Calculated properties

Task: estimate the PET-MAD-S 1.6 (machine-learned potential) result for CsYSTe (space group No. 160) (remark: without LO-TO splitting).
Answer: top optical phonon 238 cm-1

Q: What does r²SCAN give for R-phase bismuth ferrite (-3% biaxial strain in the (0001) plane) (remark: without LO-TO splitting)?
A: The top optical phonon is 666 cm-1.
Experimentally, unstrained BiFeO3 (rhombohedral R3c) has a highest zone-centre phonon of 525 cm⁻¹ (bulk sample, E mode, Raman spectroscopy).